Calculated properties

With rVV10, we obtain for C18H14O2Se2 (P-1) ((010)-plane biaxial strain: -0.75%) (remark: doubtful) a directionally averaged hole effective mass (harmonic mean) of 1.319 m_e.
Calculations on PbSnS3 (Cmcm) with DFT-PBEsol yield an E_form of -0.48 eV atom⁻¹.
With PET-OMat-S (machine-learned potential), we obtain for NbV5C2As2 (Amm2) a GH of 67.46 GPa, an isotropic Young's modulus in the Voigt–Reuss–Hill (VRH) scheme of 180.0 GPa, a νH of 0.334, an isotropic aggregate VP of 6.289 km/s, a transverse wave speed cT in a polycrystalline solid of 3.138 km/s and a Debye temperature from elastic wave velocities of 450.0 K.
With DFT-PBEsol, we obtain for Mn3Fe3PdNi (Cmcm) a D(E) averaged from about 0.4 eV below to about 0.4 eV above EF of 1.139 states/eV per atom, a spin polarisation in the vicinity of the Fermi level of 16.09 %, a maximum spin magnetic moment on a single atom of 2.844 μB and an energy relative to the ordered C2/m structure of -19.30 meV per atom.